DFT results

We ran r2SCAN+rVV10 on Hg3B2H8Te2 (I2_13) and found that its theoretical density is 6.28 g/cm^3, its energy relative to the most stable decomposition products is 93 meV per atom and its cohesive energy (E_coh) is 2.54 eV per atom.
When NiCdO2 (R-3m) is calculated with r2SCAN+U, the theoretical density is 7.66 g/cm^3 and the energy relative to the most stable decomposition products is 68 meV per atom.
When MoBiSmO5 (P-1) is calculated with r2SCAN+rVV10, the theoretical density is 7.22 g/cm^3, the energy relative to the most stable decomposition products is 66 meV per atom and the DOS at the Fermi level is 0.17 per eV per atom.
When Mn3SiO8 (C2/c) is calculated with r2SCAN+U, the theoretical density is 5.07 g/cm^3 and the energy relative to the most stable decomposition products is 67 meV per atom.
We ran r2SCAN on Nd2Cu4PdO8 (P4/mmm) and found that its theoretical density is 6.23 g/cm^3 and its energy relative to the most stable decomposition products is 263 meV per atom.
When ZnTiN2 (R-3m) is calculated with r2SCAN, the theoretical density is 5.98 g/cm^3, the energy relative to the most stable decomposition products is 112 meV per atom and the cohesive energy (E_coh) is 4.89 eV per atom.
We ran r2SCAN on Cu11O16As2 (P-1) and found that its theoretical density is 5.86 g/cm^3, its energy relative to the most stable decomposition products is 39 meV per atom and its cohesive energy (E_coh) is 4.11 eV per atom.
In experiments on Ag3AsO4 (P-43n), the density is 6.657 g/cm³. We ran r2SCAN+rVV10 on Ag3AsO4 (P-43n) (nonmagnetic calculation) and found that its theoretical density is 6.76 g/cm^3, its cohesive energy (E_coh) is 3.76 eV per atom and its DOS at the Fermi level is 0.014 per eV per atom.
We ran r2SCAN on Ag2FeMg (Cmcm) and found that its theoretical density is 7.50 g/cm^3, its energy relative to the most stable decomposition products is 68 meV per atom, its cohesive energy (E_coh) is 3.08 eV per atom and its DOS at the Fermi level is 0.37 per eV per atom.
When InScN2 (Pm) is calculated with r2SCAN, the theoretical density is 5.82 g/cm^3, the energy relative to the most stable decomposition products is 94 meV per atom, the cohesive energy (E_coh) is 5.05 eV per atom and the DOS at the Fermi level is 0.01 per eV per atom.
We ran r2SCAN on Sr3Ba2O5 (P-3m1) and found that its theoretical density is 5.55 g/cm^3, its energy relative to the most stable decomposition products is 13 meV per atom and its cohesive energy (E_coh) is 5.24 eV per atom.
We ran r2SCAN+rVV10 on SnAlInO4 (Pnma) and found that its theoretical density is 5.55 g/cm^3, its energy relative to the most stable decomposition products is 220 meV per atom, its cohesive energy (E_coh) is 5.12 eV per atom and its DOS at the Fermi level is 0.02 per eV per atom.